We ran DFT-HSE06 on Ge at the Si position (next to 3 Ni and 6 Ti) in TiNiSi (space group P-62m, hexagonal) (1 out of 9) and found that its ΔE_sub is 0.45 eV.
When KHg2AlS4 (space group I222, orthorhombic) is calculated with DFT-PBEsol, the formation energy is -0.74 eV per atom.
We ran DFT-r2SCAN on Mg at the Ga position (site 7 of 7) in Ga7P4As3 (space group Cm, monoclinic) (1 out of 14) and found that its ΔE_sub is 0.62 eV.
When the (100) face of InGaBSb3 (space group Imm2, orthorhombic) (t_film = 8.3 Å) is calculated with DFT-r2SCAN, the surface energy γ is 0.47 J/m².
When a neutral Zn-site vacancy (next to 6 Ag, 2 Al and 4 Zn) in Ag3Zn4Al2 (space group C2/m, monoclinic) (36 atoms per supercell) is calculated with DFT-HSE06, the near-Fermi-level density of states (DOS, window half-width ≈ 0.4 eV) is 0.259 states/eV per atom.
We ran DFT-r2SCAN on KAuCdS2 (space group P2/c, monoclinic) and found that its formation energy is -0.86 eV per atom.
We ran SevenNet-0 (machine-learned potential) on Pd2Sn4Sb (space group R-3m) and found that its elastic stiffness c44 is 12.86 GPa, its VRH Poisson's ratio is 0.397, its polycrystalline longitudinal sound velocity is 3.050 km s⁻¹, its polycrystalline shear wave velocity is 1.261 km s⁻¹ and its Debye temperature from elastic constants is 146.1 K.
When Zn at the Ga position in ScAuGa (space group P-62m, hexagonal) (11.1% Zn substitution) is calculated with DFT-HSE06, the near-Fermi-level density of states (DOS, window half-width ≈ 0.4 eV) is 0.224 states/eV per atom.
When the (11-20) face of La3Bi2Te (space group P-3m1, trigonal) (t_film = 6.9 Å) is calculated with DFT-HSE06, the theoretical Eg is 0.00 eV.
When the (11-20) face of MnRh3Ga2 (space group P-3m1, trigonal) (t_film = 8.5 Å) is calculated with DFT-HSE06, the vacuum work function is 4.53 eV.
We ran PBEsol+D3(BJ) on a 2D sheet of ordered GaSe0.5S0.5 (space group P-3m1, trigonal) (N = 2 layers) and found that its VBM depth below vacuum is 5.71 eV.
We ran r2SCAN+SOC on a neutral S vacancy (next to 6 Sc) in YSc3C2S2 (space group P3m1) (32-atom cell) and found that its theoretical electronic gap between occupied and empty levels is 0.000 eV.